When ordered Hf0.5Zr0.5O2 [P-4m2, tetragonal] (at 16 GPa) is calculated with CHGNet 0.3.0 (machine-learned potential) (remark: without LO-TO splitting), the top zone-centre optical mode is 709 cm-1.
When GaIn3Se2S2 [P3m1, trigonal] is calculated with r2SCAN+rVV10 (remark: without LO-TO splitting), the top zone-centre optical mode is 293 cm-1.
When GaBP2 [R3m, rhombohedral] (-4.5% biaxial strain in the (0001) plane, other dimensions held) is calculated with r2SCAN (remark: without LO-TO splitting), the top zone-centre optical mode is 761 cm-1.
When TaCo2Al [P4/mmm] is calculated with PBEsol (remark: without LO-TO splitting), the top zone-centre optical mode is 332 cm-1.
We ran SevenNet-l3i5 (machine-learned potential) on SrAg2ZrTe4 (strontium silver zirconium telluride) [Cmm2, orthorhombic] (remark: without LO-TO splitting) and found that its top zone-centre optical mode is 220 cm-1.
When KScTi2O6 (potassium scandium titanium oxide) [P4/mmm, tetragonal] is calculated with PET-OMat-S (machine-learned potential) (remark: without LO-TO splitting), the top zone-centre optical mode is 814 cm-1.
When Ti3CN [R-3, rhombohedral] is calculated with PET-OMat-S (machine-learned potential) (remark: without LO-TO splitting), the top zone-centre optical mode is 632 cm-1.
When ScAlP2 (scandium aluminum phosphide) [P4/mmm, tetragonal] is calculated with SevenNet-l3i5 (machine-learned potential) (remark: without LO-TO splitting), the top zone-centre optical mode is 319 cm-1.